Calculated properties

formula & space group & case & functional & remark & result \\
\hline
monoclinic LiGaS2 (lithium gallium sulfide) & No. 4 & - & PBE & doubtful & harmonic average of the effective mass of holes over crystal directions 0.929 m_e \\
zinc metagermanate ilmenite & - & +1% uniaxial strain along [1-100] & PBE & doubtful & harmonic average of the effective mass of holes over crystal directions 2.165 m_e \\
tetragonal AlNbO8Zr2 & No. 82 & -1% uniaxial strain along [001] & r2SCAN & doubtful & harmonic average of the effective mass of holes over crystal directions 1.876 m_e \\
trigonal AlGaP2 & No. 156 & +1.5% uniaxial strain along [11-20], other dimensions held & MS2 & - & harmonic average of the effective mass of holes over crystal directions 0.339 m_e; total energy per atom referenced to zero strain 2.345 meV/atom; uniaxial normal stress (compression negative) 2.431 GPa \\